Computed values

Crystal & Space group & System & Method & Remark & Result \\
\hline
α-Al$_2$O$_3$(0001) slab with a fluorinated surface holding 15.3 F per nm² & - & reaction Al(dmae)2* + F* → Al vacancy + AlF(dmae)2(g) (dmae = 2-dimethylaminoethoxide) at a top Al atom (originally bonded to 3 O and 3 F), lateral cell area of 1.37 nm² & RPBE//r²SCAN+rVV10 & not checked against measurements; a state may be metastable & energy required for desorption of the etch product -0.04 eV \\
gas-phase dissociative ionization e⁻ + TiCpBr2 → TiBr2 + Cp⁺ + 2 e⁻ & - & - & B2GP-PLYP-D3(BJ)//ωB97X-D3(BJ) & not checked against measurements & thermochemical threshold E$_{th}$(0 K) 12.33 eV \\
3rd TS for Si-N cleavage with HF$_2$⁻(aq) as the etching species and the Si(NH$_2$)$_3$-NHSi(CH$_3$)$_3$ cluster standing in for SiCN & - & 3 further explicit waters, etchant at 1 mol/L, associative path; at this point: H transfer & ωB97M-V/SMD//B3LYP-D4 & - & Wiberg bond index (WBI) for the Si-N bond to the departing group 0.51; IAO net charge q(Si) of the central atom 1.75 e; IAO atomic charge on the departing N atom -0.95 e \\
monoclinic HfO2 & P21/c & C on O's site next to a vacancy of O, charge -2, on the O site with 4 Hf at 2.14 to 2.25 Å, atom: Hf with 5 O at 2.08 to 2.23 Å and 1 C at 2.12 Å, 2.1 Å from the defect & DFT-r2SCAN & - & net Bader charge on Hf in the ground state 2.30 e; Δq$_{Bader}$(Hf) relative to the pristine bulk -0.35 e \\
near-surface diffusion of atomic H into the Rh(100) slab & - & H at 1.7 at./nm², from its strongest binding site up to 2.15 Å under the surface to its strongest 2.15 to 4.3 Å under it, uncorrected for tunneling & rev-vdW-DF2 + harmonic transition-state theory & - & common logarithm of the first-order rate constant (s⁻¹) at 200 °C 7.9; common logarithm of the first-order rate constant (s⁻¹) at 300 °C 8.8; common logarithm of the first-order rate constant (s⁻¹) at 400 °C 9.4 \\
thermal ALD of RhSi on Si-terminated MnP-type RhSi(011) (axes b < a < c) from Rh(acac)(CO)2, then SiH2I2 & - & doses: 10 Pa for 2 s then 100 Pa for 10 s, with 5 s purges, acac: acetylacetonate & a mean-field microkinetic model on r²SCAN+rVV10//rev-vdW-DF2 (worse than guessing on published processes) & this model missed its lab check; growth from the precursor alone may be false; the precursor already loosens a ligand as it lands; the model has no sink for the precursor's carbon, so any that stays limits growth; some by-products' volatility is assumed; no growth of RhSi, with solid SiO2 favoured; that may be false, as this functional puts deposition too far uphill & net GPC (Rh, 200 °C) 0.00 atoms/nm²; net GPC (Si, 200 °C) 0.00 atoms/nm²; net GPC (Rh, 300 °C) 0.00 atoms/nm²; net GPC (Si, 300 °C) 0.00 atoms/nm²; net GPC (Rh, 400 °C) 0.00 atoms/nm²; net GPC (Si, 400 °C) 0.00 atoms/nm² \\
gaseous SeBr2 & - & name: selenium dibromide & binary-encounter-Bethe (BEB) theory on Hartree-Fock orbitals with an ωB97M-V threshold & not checked against measurements & maximum total EI cross section 11.9 Å²; E(σ$_{max}$) for electron-impact ionization 60 eV \\
amorphous In-Ga oxide (In:Ga = 1:1) & - & O atom (bonded to 2 In and 2 Ga; 2.76 Å from the defect) at an O vacancy (charge +2; the missing O was bonded to 2 In and 1 Ga; nearest metals In at 2.2 Å, In at 2.4 Å, Ga at 2.8 Å, Ga at 3.1 Å and Ga at 3.4 Å) & LAK on r²SCAN geometries & such values missed their lab check; a learned potential made the glass; includes a lasting rearrangement of the glass & ¹⁷O quadrupolar coupling constant C_Q -2.67 MHz \\
wurtzite Al0.67Sc0.33N with B on 8.33% of the cation sites & - & (0001) film at 0% biaxial strain, one quasi-random Al28Sc16B4N48 cell, uniform polarization reversal through the layered hexagonal structure & DFT-r2SCAN & - & half the switched polarization along c 99.1 μC cm⁻² \\
hydroxylated α-cristobalite SiO$_2$(101) with 4.9 single silanols per nm² & - & reaction O-H* + HfCp(NMe2)3 → O-Hf(NMe2)3* + CpH (first ligand exchange), 1.63 nm² slab cell & RPBE//r²SCAN+rVV10 & r2SCAN+rVV10 missed its lab check on barriers; a higher saddle may lie on the way; includes a rearrangement after desorption & overall reaction barrier, maximum energy rise from any state to a subsequent state, including product desorption 1.55 eV \\
rearranged RuOCl$_4$⁺ → RuOCl$_3$⁺ + Cl (gas phase) & - & - & ωB97M-V//ωB97X-D3(BJ) & not checked against measurements & D(0 K) 1.31 eV \\
gaseous La(iPrCp) & - & name: (isopropylcyclopentadienyl)lanthanum & ωB97M-V//ωB97X-D3(BJ) & not checked against measurements; spin-contaminated & VDE (anion) 0.56 eV \\
the reaction CHNH* → HCN* + H* on Al/Rh-terminated RhAl(110) & - & - & rev-vdW-DF2 & further bonds break past the saddle & N–H distance in the transition state, breaking bond 1.63 angstrom; rigid-slab imaginary frequency at the first-order saddle point, given as a positive number 455 1/cm; q$_{ads}$(TS), net Bader charge -0.51 e; change in forward activation energy on including zero-point energy -0.26 eV \\
dissociation of adsorbed SiBrCH$_3$ into adsorbed CH$_3$ and SiBr on the Si-terminated C54 TiSi$_2$(111) surface & - & - & rev-vdW-DF2 & - & C–Si distance in the transition state, breaking bond 2.34 angstrom; rigid-slab imaginary frequency at the first-order saddle point, given as a positive number 204 1/cm; q$_{ads}$(TS), net Bader charge -0.52 e; change in forward activation energy on including zero-point energy -0.05 eV \\
clean W(110) surface & - & reaction C5H7O2* + NH3 → Hacac + NH2* at a full inhibitor layer of acetylacetone (enol) (bound by Hacac → C5H7O2* + ½ H2; 2.7 per nm²), surface cell area 1.48 nm², p = 10 Pa & transition-state theory on optB88-vdW//r²SCAN+rVV10 & r2SCAN+rVV10 missed its lab check on layers' densities and losses & Arrhenius activation energy of the reaction from the adsorbed state at 250 °C 0.77 eV; log10 of the first-order rate constant for reaction of the adsorbed species, in s⁻¹, at 250 °C 5.4; log10(k$_{rev}$/s⁻¹) at 250 °C 10.4; Arrhenius activation energy for desorption of the gaseous product at 250 °C 1.44 eV; log10 of the desorption rate constant of the gaseous product in s⁻¹ at 250 °C 6.2; log10 of the reaction probability at 250 °C -13.4 \\
N_O in a-InGaZnO$_4$ & - & charge 0, with N bonded to Ga at 1.93 Å, Zn at 1.99 Å, In at 2.17 Å & DFT-r2SCAN & a learned potential made the glass & Bader charge on that N atom -1.13 e \\
polar orthorhombic (Pca21) HfO$_2$ with In on 3.12% of the cation sites and Nb on 3.12% of the cation sites & - & zero external stress, random alloy modelled by one Hf$_{30}$InNbO$_{64}$ SQS & r²SCAN+rVV10 & - & cell volume divided by the number of cation sites 33.11 Å3; average polar distortion amplitude per anion, measured from the fluorite positions 0.286 angstrom \\
the reaction SiH2SiH2* → 2 SiH2* on Co/Si-terminated CoSi(100) precovered with 12.8 Si per nm² & - & 1.17 nm² cell & optB88-vdW//rev-vdW-DF2 & not checked against measurements; the surface itself rearranges & reaction energy with each species adsorbed separately 0.20 eV \\
amorphous In-Ga-Zn-O (In:Ga:Zn = 10:1:1) & - & Zn atom (bonded to 4 O; 3.22 Å from the defect) at an O vacancy (charge 0; the missing O was bonded to 3 In; nearest metals In at 2.0 Å, In at 2.1 Å, In at 2.3 Å, In at 2.9 Å and Zn at 3.2 Å) & DFT-r2SCAN & not checked against measurements; a learned potential made the glass; it may ionize in a larger cell; with the core hole its sign may differ & initial-state contribution to the Zn 1s binding energy shift from the average over Zn atoms in the defect-free film -0.05 eV; Zn 1s binding energy shift without final-state effects, relative to the same atom in the absence of the defect 0.12 eV \\
AlN(0001) (top-layer Al sites: 75% Al-NH$_2$, 25% Al-NH$_3$) & - & etch step *Al + *NH2 + HI(g) → *Al-I + NH3(g) (HI turning NH2 into NH3), periodic slab with a lateral area of 1.00 nm² & r²SCAN+rVV10 & one edge is a state of the slab's back; the polar slab has an unscreened field & slab HOMO energy vs. vacuum before the reaction step -5.24 eV; pre-reaction lowest unoccupied energy level of the slab with respect to vacuum -2.39 eV \\
gas-phase dissociative ionization e⁻ + SeCl(NEtMe) → Se(NEtMe)⁺ + Cl + 2 e⁻ & - & - & r²SCAN-D4//ωB97X-D3(BJ) & not checked against measurements & thermochemical threshold E$_{th}$(0 K) 10.19 eV \\
(001)Si/Si$_4$O$_5$N$_2$ structure & - & Si atom (bonded to 1 H at 1.49 Å, 2 O at 1.62 to 1.64 Å and 1 Si at 2.48 Å; bonded to the added H; 0.1 Å into the Si from the interface) at interstitial H (charge 0; spin moment 1 μB; 0.4 Å into the Si from the interface) in a stack & PBEsol ΔSCF on HSE06 geometries & atoms' shifts narrowly missed their lab check; one small model of the interface; the frozen core made Si's shifts 12% too large in test molecules & initial-state term of the Si 2p XPS chemical shift, measured from the mean peak position within the Si layer of the defect-free model 1.02 eV; contribution of final-state effects to ΔE$_B$(Si 2p), measured from the mean E$_B$ inside the Si without the defect 0.75 eV \\
the gas-phase dissociation SeO2F⁺ (rearranged) → SeO2 + F⁺ & - & - & ωB97M-V//ωB97X-D3(BJ) & not checked against measurements & D(0 K) 8.58 eV \\
polar orthorhombic (Pca21) ZrO2 with Zn on 3.12% of the cation sites and compensating vacancies on 1.56% of the O sites & - & (001) film at -2% biaxial strain, one quasi-random Zr31ZnO63 cell, single domain, axis 1 the long one and 3 along the polarization as counted from fluorite & DFT-r2SCAN & not checked against measurements & piezoelectric coefficient e$_{31}$ -1.04 C m⁻²; piezoelectric coefficient e$_{32}$ -2.12 C m⁻²; piezoelectric coefficient e$_{15}$ -0.09 C m⁻²; piezoelectric coefficient e$_{24}$ 0.80 C m⁻² \\
orthorhombic germanium monoselenide & - & Cu interstitial defect (Cu$_\text{i}$) & DD-RSH-CAM & - & minimum Cu–Ge interatomic distance in charge state +1 2.38 angstrom; minimum Cu–Ge interatomic distance in charge state -1 2.39 angstrom \\
hydroxylated bixbyite Y2O3(111), with 3.1 bridging OH per nm² & - & reaction O-H* + MoO2Cl2 → O-MoO2Cl* + HCl (first ligand exchange), 1.94 nm² cell & rev-vdW-DF2//r²SCAN+rVV10 & r2SCAN+rVV10 missed its lab check on barriers; a higher saddle may lie on the way; a lower path may exist & activation barrier from the adsorbed state 1.75 eV; saddle-point energy relative to the separated reactants -0.86 eV; energy barrier of the reverse surface reaction, from adsorbed products 0.49 eV \\
Si(100)-(2×1):H (one H on each dimer atom) after adsorbing 3.4 HCl per nm² & - & reaction HCl(g) → HCl(surface, split or whole), lateral cell area of 1.18 nm² & r²SCAN+rVV10 & this method missed its lab check on metals; a rebuilt layer, which a real surface needn't reach & mean energy change of the reaction on going from zero to this coverage -0.96 eV; average reaction energy from 2.5 per nm² to this coverage -0.86 eV \\
bare Cu(111) & - & I atom (bonded to 3 Cu of the surface; one of 3 alike) of reacted SiI4 (split into ISi (on Cu) and 3 × I (on Cu)), coverage 1.14 per nm² & r²SCAN+rVV10 & other products may be lower & minimum adsorbate–substrate bond length d(I–Cu) 2.66 angstrom; I-Cu bond length to surface (max) 2.67 angstrom; height along the surface normal, measured from the adsorbate-free slab's topmost heavy atom 2.3 angstrom \\
Br⁻ + CrOBr$_2$⁺ ion-pair channel of gas-phase CrOBr$_3$ under electron impact & - & - & CCSD(T)//ωB97X-D3(BJ) & not checked against measurements; some of this molecule's thresholds have a large triples correction & thermochemical threshold E$_{th}$(0 K) 8.67 eV \\
Pt & Fm-3m & interstitial N at the coherent twin boundary on (111) & DFT-r2SCAN & - & net atomic charge of N from Bader analysis, lowest-energy site in the fault -0.73 e; nearest-neighbour distance of N at the lowest-energy site in the fault 1.927 angstrom; QTAIM charge of N at a site remote from the fault -0.73 e; nearest-neighbor distance of N far from the fault 1.923 angstrom; relaxation volume at a bulk-like site far from the fault plane 11.0 Å3 \\
dissociative electron attachment to gas-phase GaCl$_2$(NC$_4$H$_8$) producing GaCl$_2$⁻ and NC$_4$H$_8$ & - & ligand: pyrrolidino & ωB97M-V//ωB97X-D3(BJ) & not checked against measurements & thermochemical threshold E$_{th}$(0 K) -0.04 eV \\
amorphous InGaZn$_4$O$_7$ capped with amorphous Al$_2$O$_3$ & - & Al atom (bonded to 4 O at 1.73 to 1.81 Å; 3.1 Å from the defect's centre; 0.9 Å into the amorphous InGaZn4O7 from the interface) at an O vacancy with added 2 H (charge +4; 1.6 Å into the amorphous Al2O3 from the interface) in a stack & HSE06 ΔSCF & atoms' shifts narrowly missed their lab check; one small model of the interface; includes a wider rearrangement of the stack; atoms move off their sites; the passivant doesn't stay bonded at the defect; the frozen core made Al's shifts 12% off in test molecules & ΔBE (Al 2p, same atom, with defect minus without) 1.04 eV \\